DFT results

Within r²SCAN+SOC, a Ge$_{In}$ center (site 2 of 3) in intermetallic CoIn$_{6}$ [P4/mmm, No. 123] (site fraction 1/24) is found to have a density of states within about 0.4 eV of the Fermi level of 0.577 states/eV per atom.